Calculated properties

Calculations on Zr2Ta4Ge5 (Ibam) (no spin) with r²SCAN yield a mass density of 11.17 g/cm^3, a cohesive energy (E_coh) of 6.27 eV per atom and a N(E_F) of 0.358 per eV per atom.
In the lab, Fe3Al (DO3, Fm-3m) shows a density of 6720 kg/m³ (nominal Fe3Al, alloy listed with about 2.5 wt% Cr and 1 wt% Nb). Calculations on L12 Fe3Al (Pm-3m) with revTPSS yield a mass density of 6.89 g/cm^3 and a N(E_F) of 0.39 per eV per atom.
Calculations on In3O4 (Fd-3m) with r²SCAN yield a mass density of 6.82 g/cm^3, a formation energy with respect to competing phases of 117 meV atom⁻¹, a cohesive energy (E_coh) of 4.30 eV per atom and a N(E_F) of 0.19 per eV per atom.
Calculations on Ti2FeRu5B2 (P4/mbm) with r²SCAN yield a mass density of 9.14 g/cm^3, a formation energy with respect to competing phases of -21 meV atom⁻¹, a cohesive energy (E_coh) of 6.33 eV per atom and a N(E_F) of 0.48 per eV per atom.
With r²SCAN, we obtain for WMoN4 (Pm-3n) (no spin) a mass density of 3.09 g/cm^3 and a cohesive energy (E_coh) of 5.66 eV per atom.
With r2SCAN+rVV10, we obtain for Mn3Se2S (Cmc21) a mass density of 4.20 g/cm^3, a formation energy with respect to competing phases of 21 meV atom⁻¹ and a cohesive energy (E_coh) of 4.11 eV per atom.
With r2SCAN+rVV10, we obtain for CsBaBi (P-62m) a mass density of 5.47 g/cm^3 and a cohesive energy (E_coh) of 2.70 eV per atom.
With r2SCAN+rVV10, we obtain for CuAuSe (C222) a mass density of 9.06 g/cm^3, a formation energy with respect to competing phases of 70 meV atom⁻¹, a cohesive energy (E_coh) of 3.61 eV per atom and a N(E_F) of 0.02 per eV per atom.
With r²SCAN, we obtain for Sr5PtC2S2 (Cm) a mass density of 4.25 g/cm^3, a formation energy with respect to competing phases of 74 meV atom⁻¹, a cohesive energy (E_coh) of 4.75 eV per atom and a N(E_F) of 0.16 per eV per atom.
Calculations on PrZn3MnN4 (P-1) with r²SCAN yield a mass density of 6.62 g/cm^3 and a formation energy with respect to competing phases of 27 meV atom⁻¹.
With r²SCAN, we obtain for Sr2VO4F (C2/c) a mass density of 3.91 g/cm^3, a formation energy with respect to competing phases of 32 meV atom⁻¹ and a cohesive energy (E_coh) of 5.89 eV per atom.
With r²SCAN, we obtain for BaPdSc2O6 (Cmcm) a mass density of 4.54 g/cm^3, a formation energy with respect to competing phases of 78 meV atom⁻¹ and a cohesive energy (E_coh) of 5.81 eV per atom.
With r2SCAN+rVV10, we obtain for Se4Br2 (C2) a mass density of 4.54 g/cm^3 and a cohesive energy (E_coh) of 2.34 eV per atom.
Experimentally, MgSiP2 (chalcopyrite, I-42d) has a density of 2.29 g/cm³ (from lattice constants). With r²SCAN, we obtain for MgSiP2 (P21/c) a mass density of 2.43 g/cm^3 and a cohesive energy (E_coh) of 3.66 eV per atom.
With r2SCAN+U, we obtain for MnInMoO4 (Imma) a mass density of 6.10 g/cm^3 and a formation energy with respect to competing phases of 45 meV atom⁻¹.
With r2SCAN+rVV10, we obtain for Na2ZnSn (P63/mmc) a mass density of 3.90 g/cm^3, a formation energy with respect to competing phases of -12 meV atom⁻¹, a cohesive energy (E_coh) of 2.08 eV per atom and a N(E_F) of 0.08 per eV per atom.
With r²SCAN, we obtain for Mn2Co4Ga (Immm) a mass density of 8.55 g/cm^3, a formation energy with respect to competing phases of 9 meV atom⁻¹, a cohesive energy (E_coh) of 4.21 eV per atom and a N(E_F) of 0.58 per eV per atom.
Calculations on U4Co4GaAl (Pmmm) with r²SCAN yield a mass density of 12.63 g/cm^3, a formation energy with respect to competing phases of 100 meV atom⁻¹, a cohesive energy (E_coh) of 4.87 eV per atom and a N(E_F) of 0.98 per eV per atom.
With r2SCAN+U, we obtain for Y2Ni2O5 (Pnma) a mass density of 6.12 g/cm^3 and a formation energy with respect to competing phases of 108 meV atom⁻¹.
Calculations on BaTiO (Cmcm) with r²SCAN yield a mass density of 4.31 g/cm^3, a cohesive energy (E_coh) of 5.07 eV per atom and a N(E_F) of 0.32 per eV per atom.
Calculations on Sc2SnO5 (C2/c) with r2SCAN+rVV10 yield a mass density of 4.94 g/cm^3, a formation energy with respect to competing phases of 39 meV atom⁻¹ and a cohesive energy (E_coh) of 6.41 eV per atom.
Calculations on Fe2Al3 (I4/mmm) with r²SCAN yield a mass density of 5.15 g/cm^3, a cohesive energy (E_coh) of 4.22 eV per atom and a N(E_F) of 0.543 per eV per atom.
Calculations on VPS3 (Pnnm) with r2SCAN+rVV10 yield a mass density of 3.20 g/cm^3, a formation energy with respect to competing phases of 95 meV atom⁻¹ and a cohesive energy (E_coh) of 4.24 eV per atom.
Experiment gives Fe2TiO4 (ulvöspinel, Fd-3m) a density of 4.78 g/cm³. Calculations on Fe2TiO4 (iron orthotitanate) (P2/c) with r2SCAN+U yield a mass density of 4.74 g/cm^3 and a formation energy with respect to competing phases of 83 meV atom⁻¹.